First-principles data

crystal  symmetry  functional  result
Rb₄LaCe₃S₈  R-3m  r²SCAN+rVV10  Ce–S nearest-neighbor distance 2.88 angstrom; La–S nearest-neighbor distance 2.91 angstrom; Rb–S nearest-neighbor distance 3.34 angstrom
RbKP₃  Fmmm  r²SCAN+rVV10 shifted to the HSE06 gap  static index of refraction (electronic only) 2.47; ε_∞ 6.09; 589 nm refractive index 3.08; zero-frequency electronic birefringence Δn(0) 0.715; birefringence value (Δn) at λ = 589 nm 1.553; direct absorption edge (α = 1 μm⁻¹) 1.68 eV
CsAg2NbCl8  P-1  hybrid DFT (HSE06)  computed VBM–CBM gap 1.04 eV
Ag₂BeSiTe₄  I-4  r²SCAN with spin–orbit coupling  SO split-off energy 0.68 eV; valence-band spin splitting 41 meV; valence-band spin-splitting strength α_v 0.63 eV Å; spin-orbit-induced spin splitting in the conduction band 4 meV; conduction band spin splitting parameter α_c 0.25 eV Å